First-principles data

Q: What does r²SCAN give for B on the La site in hexagonal La2O3 (P-3m1) (remark: this charge state isn't settled)?
A: The Bader charge on B for defect charge state q = +3 is 2.40 e, the Bader charge on B for defect charge state q = +2 is 2.40 e, the Bader charge on B for defect charge state q = 0 is 2.38 e, the Bader charge on B for defect charge state q = -1 is 2.38 e and the Bader charge on B for defect charge state q = -4 is 0.12 e.